{"formula": "Fe2PtPdNi2", "sg": "P4/mmm", "xc": "HISS", "density of states within about 0.2 eV of the Fermi level [states/eV per atom]": 0.317, "spin polarisation near the Fermi level [%]": -34.95}
{"formula": "MgLa2SiO6", "sg": "I4/m", "xc": "LAK", "formation energy [eV/atom]": -3.48}
{"formula": "HgInPSe", "sg": "R3m", "case": "In-site Ga, 7.69% Ga", "xc": "PBEsol", "computed gap between filled and empty levels [eV]": 0.000}
{"formula": "Ti2Co3Al", "sg": "Cmmm", "case": "Ti-site Ta, 1 in 8", "xc": "PBEsol", "substitution energy [eV]": 0.75}
{"formula": "Pd2Ni3", "sg": "R-3m", "case": "(10-11) face, 9.0 Å film", "xc": "r2SCAN+rVV10", "computed band gap [eV]": 0.00}
{"formula": "Ag5Cu2", "sg": "C2/m", "xc": "r2SCAN+SOC", "density of states within about 0.4 eV of the Fermi level [states/eV per atom]": 0.280}
{"formula": "Ta2Pt9Ag", "sg": "P4/mmm", "case": "neutral vacancy on the Pt sublattice (site 2 of 4), 24-atom cell", "xc": "r²SCAN", "mean outward shift of the defect site's first shell of neighbours [Å]": -0.041, "largest shift of a host atom [Å]": 0.091}
{"formula": "RhCo2Al4", "sg": "R-3m", "case": "neutral Al self-interstitial, 28-atom cell, from the pure elements", "xc": "PET-OMat-S (machine-learned potential)", "formation energy [eV]": -0.55}